Simulation summary

(101)-oriented tetragonal Hf2Hg surface [I4/mmm], Hf-terminated, with Hg beneath by r2SCAN meta-GGA -> surface energy 1.86 J/m²
(001)-oriented monoclinic S6Sc5 surface [C2/m], terminated by half a layer of Sc, with 3 S beneath by r2SCAN meta-GGA -> surface energy 1.18 J/m²